First-principles data

mBEEF gives a carbon substitutional on nitrogen (site 3 of 4) in In₆N₄PAs in P3m1 (1 in 12) (remark: doubtful) a net spin magnetisation per cell of 0.125 μ_B and a highest spin magnetic moment among all atomic sites of 0.046 μ_B. DFT (PBEsol) gives a nitrogen substitutional on oxygen in MgH₄O₂At₂ in C2/m (1 in 8) a net spin magnetisation per cell of 1 μ_B and a highest spin magnetic moment among all atomic sites of 0.482 μ_B. r2SCAN+D4 gives a neutral Li vacancy in Li2HOCl in P4mm (40-atom cell) a net spin magnetisation per cell of 1 μ_B and a highest spin magnetic moment among all atomic sites of 0.237 μ_B. DFT (PBEsol) gives a neutral germanium-on-iridium antisite defect in IrMnTiGe in F4̄3m (32-atom cell) a net spin magnetisation per cell of 0.926 μ_B and a highest spin magnetic moment among all atomic sites of 0.166 μ_B. DFT (PBEsol) gives a selenium substitutional on bromine (site 1 of 2) in AuCs₄Br₃ in Cmmm (1 in 12) a net spin magnetisation per cell of 1 μ_B. DFT (PBEsol) predicts that a neutral Cl vacancy (5-fold site) in CsKCl2F2 in I4mm (30-atom cell) has a net spin magnetisation per cell of 1 μ_B and a highest spin magnetic moment among all atomic sites of 0.495 μ_B. optB86b-vdW predicts that a neutral P interstitial in PbBPO5 in P3121 (24-atom cell) has a net spin magnetisation per cell of 1 μ_B and a highest spin magnetic moment among all atomic sites of 0.266 μ_B. r2SCAN+D3(BJ) gives a selenium substitutional on oxygen (3-fold site) in RhLi₂K₂O₄ in C2/m (1 in 16) a net spin magnetisation per cell of 4 μ_B and a highest spin magnetic moment among all atomic sites of 0.603 μ_B. DFT (PBEsol) predicts that the neutral hydrogen vacancy in beryllium hydride (BeH₂) in I4̄2d (48-atom cell) has a net spin magnetisation per cell of 1 μ_B and a highest spin magnetic moment among all atomic sites of 0.057 μ_B. DFT (r2SCAN) gives an oxygen substitutional on chlorine in Ba₂NCl in R3̄m (25% O) a net spin magnetisation per cell of 1 μ_B. DFT (r2SCAN) predicts that the neutral boron vacancy (next to 3 N) in B₅N₃P₂ in Imm2 (70-atom cell) has a net spin magnetisation per cell of 1 μ_B and a highest spin magnetic moment among all atomic sites of 0.234 μ_B. WC gives an indium substitutional on tin in cubic SnWO₄ (1 in 4) a net spin magnetisation per cell of 1 μ_B and a highest spin magnetic moment among all atomic sites of 0.282 μ_B.